Simulation summary

crystal & symmetry & system & method & remark & result \\
\hline
an extra Rh atom in densified amorphous SiO2 & - & charge +2, Fermi level at mid-gap, mean over cells' lowest sites & HSE06 on r²SCAN geometries & not checked against measurements; the glass is a bond-switching model & dissolution energy with respect to a free Rh atom 0.15 eV \\
Ni2Al3 & P-3m1, no. 164 & Ti on the Al site (TiAl), most stable of the symmetry-inequivalent sites, chemical-potential limits from the pure elements or the onset of spontaneous vacancies, other compounds neglected & DFT-r2SCAN & not checked against measurements & solution energy of Ti under Ni-rich conditions, relative to bulk Ti -0.37 eV; solution energy of Ti under Al-rich conditions, relative to bulk Ti 0.70 eV \\
TiSi2 & Fddd, no. 70 & Sb interstitial (Sb(i)) & optB86b-vdW on r²SCAN geometries & not checked against measurements; it pushes an atom of Si off its site & E_sol(Sb) vs. bulk Sb 3.20 eV \\
CoSi2 & Fm-3m, no. 225 & Re on the Co site (ReCo), rich limits from the elemental reference phases or the onset of spontaneous vacancy formation, neglecting secondary compound phases & DFT-r2SCAN & not checked against measurements & solution energy of Re under Co-rich conditions, relative to bulk Re 2.22 eV; solution energy of Re under Si-rich conditions, relative to bulk Re 0.99 eV \\
amorphous Ni55W45 with one added Ge atom & - & optimized from starting points in the largest free-volume pockets, avg. over sites & RPBE on r²SCAN geometries & not checked against measurements; a learned potential made the glass & E_sol vs. bulk Ge -0.07 eV \\
Pd2Si & P-62m, no. 189 & Ru on the Pd site (RuPd), most stable of the symmetry-inequivalent sites, chemical-potential limits from the pure elements or the onset of spontaneous vacancies, other compounds neglected & DFT-r2SCAN & not checked against measurements & solution energy of Ru under Pd-rich conditions, relative to bulk Ru 0.78 eV; solution energy of Ru under Si-rich conditions, relative to bulk Ru -0.26 eV \\
NiAl & Pm-3m, no. 221 & Ca on the Al site (CaAl) & RPBE on r²SCAN geometries & not checked against measurements & Ca impurity formation energy, referenced to bulk Ca and bulk Al 2.66 eV \\
Ta4N5 & I4/m, no. 87 & Nb on the Ta site (NbTa), rich limits from the elemental reference phases or the onset of spontaneous vacancy formation, neglecting secondary compound phases & DFT-r2SCAN & not checked against measurements & solution energy of Nb under Ta-rich conditions, relative to bulk Nb -0.04 eV; solution energy of Nb under N-rich conditions, relative to bulk Nb -2.00 eV \\
HfC & Fm-3m, no. 225 & Zn on the C site (ZnC), rich limits from the elemental reference phases or the onset of spontaneous vacancy formation, neglecting secondary compound phases & DFT-r2SCAN & not checked against measurements & solution energy of Zn under Hf-rich conditions, relative to bulk Zn 2.54 eV; solution energy of Zn under C-rich conditions, relative to bulk Zn 3.99 eV \\
V2N & P-31m & Os on V's site & DFT-r2SCAN & not checked against measurements & Os impurity formation energy, referenced to bulk Os and bulk V 2.56 eV \\
Ti2AlC & P63/mmc, no. 194 & Be on the C site (BeC) & PBEsol on r²SCAN geometries & not checked against measurements & dissolution energy of Be with bulk Be and diamond as reference states 4.37 eV \\
VN & P-6m2, no. 187 & Ca on the vanadium site (Ca(V)), rich limits from the elemental reference phases or the onset of spontaneous vacancy formation, neglecting secondary compound phases & DFT-r2SCAN & not checked against measurements; a structure wasn't relaxed in its final electronic state & solution energy of Ca under V-rich conditions, relative to bulk Ca 4.76 eV; solution energy of Ca under N-rich conditions, relative to bulk Ca 2.05 eV \\
RuSi & Pm-3m, no. 221 & Ir interstitial (Ir(i)) & RPBE on r²SCAN geometries & not checked against measurements; it pushes an atom of Ru off its site & E_sol(Ir) vs. bulk Ir 6.88 eV \\
amorphous Na2Si2O5 with one added Co atom & - & charge state +3, EF at midgap, averaged over the lowest-energy site of each cell & PBEsol on r²SCAN geometries & not checked against measurements; a learned potential made the glass & E_sol vs. bulk Co 4.55 eV; dissolution energy with respect to a free Co atom -1.27 eV \\
W & Pm-3n, no. 223 & P interstitial (P(i)), lowest-energy site, P coordinated by 5 W, P from PH3 with H2 released & PBEsol on rescaled r²SCAN geometries & not checked against measurements & solution energy without ZPE correction 3.62 eV; energy of solution corrected for zero-point vibrations using r2SCAN frequencies 3.47 eV \\
TiSi & Pnma, no. 62 & Cr on the Ti site (CrTi), rich limits from the elemental reference phases or the onset of spontaneous vacancy formation, neglecting secondary compound phases & RPBE on r²SCAN geometries & not checked against measurements & solution energy of Cr under Ti-rich conditions, relative to bulk Cr 1.69 eV; solution energy of Cr under Si-rich conditions, relative to bulk Cr 0.22 eV \\
PtAl2 & Fm-3m, no. 225 & Ar interstitial (Ar(i)), Ar replaces Pt and the displaced Pt goes off-lattice (lowest-energy site), 8 Al/1 Pt neighbours, vs. Ar gas & RPBE on rescaled r²SCAN geometries & not checked against measurements; the lowest interstitial has a host atom off its site, which may take a high barrier to reach; in the undisturbed crystal it would dissolve less, bind to vacancies much more strongly and perhaps move faster & solution energy without ZPE correction 4.89 eV; energy of solution corrected for zero-point vibrations using r2SCAN frequencies 4.91 eV \\
WC & P-6m2, no. 187 & In on the W site (InW) & optB86b-vdW on r²SCAN geometries & not checked against measurements & In impurity formation energy, referenced to bulk In and bulk W 5.94 eV \\
MoN & Pnma & Na on Mo's site, rich limits set by the pure elements or spontaneous vacancies, ignoring other compounds & RPBE on r²SCAN geometries & not checked against measurements; the perfect host can distort, which makes this less sure & solution energy of Na under Mo-rich conditions, relative to bulk Na 0.82 eV; solution energy of Na under N-rich conditions, relative to bulk Na 0.38 eV \\
amorphous phase of TiSi2O6 & - & one N2 molecule, at the minimum-energy site of one simulation cell, centre 3.01 Å from the closest atom of the guest-free glass, closest contact N···O = 2.95 Å & r²SCAN on r²SCAN+rVV10 geometries & not checked against measurements; a learned potential made the glass & E_sol (vs. free gas, < 0 if bound) -0.04 eV \\
ZrC & Fm-3m, no. 225 & Os on the Zr site (OsZr), rich limits from the elemental reference phases or the onset of spontaneous vacancy formation, neglecting secondary compound phases & DFT-r2SCAN & not checked against measurements & solution energy of Os under Zr-rich conditions, relative to bulk Os 3.55 eV; solution energy of Os under C-rich conditions, relative to bulk Os 2.40 eV \\
an extra W atom in amorphous GeSe & - & charge +6, Fermi level at mid-gap, mean over cells' lowest sites & DD-PBE0 on r²SCAN geometries & not checked against measurements; a learned potential made the glass; an electronic state is unsure & dissolution energy with respect to a free W atom -3.99 eV \\
amorphous La2Si2O7 with one added Mo atom & - & charge state +5, EF at midgap, averaged over the lowest-energy site of each cell & DFT-r2SCAN & not checked against measurements; a learned potential made the glass & E_sol vs. bulk Mo 0.61 eV; dissolution energy with respect to a free Mo atom -5.00 eV \\
Al & Fm-3m & Be on Al's site & optB86b-vdW on r²SCAN geometries & not checked against measurements & E_sol(Be) vs. bulk Be 0.64 eV \\
amorphous SiOₓ with x = 1.75 (modelled as Si40O70) & - & one He atom, at one cell's lowest site, centred 3.12 Å from the nearest atom of the undisturbed glass, closest contact He to O 3.12 Å & PBE0-D3(BJ) on r²SCAN+rVV10 geometries & not checked against measurements; the glass is a bond-switching model; a structure isn't fully relaxed & E_sol (vs. free gas, < 0 if bound) -0.06 eV \\
NbC & Fm-3m, no. 225 & Ir on the C site (IrC) & RPBE on r²SCAN geometries & not checked against measurements; the ideal crystal is unstable in this method & dissolution energy of Ir with bulk Ir and diamond as reference states 4.18 eV \\
Ti2CN & I41/amd & Pd on Ti's site, an ordered alloy & PBEsol on r²SCAN geometries & not checked against measurements & Pd impurity formation energy, referenced to bulk Pd and bulk Ti 6.10 eV \\
NiSi2 & Fm-3m, no. 225 & Y on the Si site (YSi) & DFT-r2SCAN & not checked against measurements & Y impurity formation energy, referenced to bulk Y and bulk Si 1.00 eV \\
amorphous La2Si2O7 with one added Ga atom & - & charge state +3, EF at midgap, averaged over the lowest-energy site of each cell & DFT-r2SCAN & not checked against measurements; a learned potential made the glass & E_sol vs. bulk Ga -0.51 eV; dissolution energy with respect to a free Ga atom -3.35 eV \\
Ta2AlC & P63/mmc & Ca on Al's site & RPBE on r²SCAN geometries & not checked against measurements & Ca impurity formation energy, referenced to bulk Ca and bulk Al 2.68 eV \\
amorphous phase of ZrSiO4 & - & one Kr atom, at the minimum-energy site of one simulation cell, centre 1.82 Å from the closest atom of the guest-free glass, closest contact Kr···O = 2.80 Å & r²SCAN on r²SCAN+rVV10 geometries & not checked against measurements; a learned potential made the glass; bonds of the glass change & E_sol (vs. free gas, < 0 if bound) 0.87 eV \\
TaC & Fm-3m, no. 225 & In on the C site (InC) & RPBE on r²SCAN geometries & not checked against measurements & dissolution energy of In with bulk In and diamond as reference states 8.41 eV \\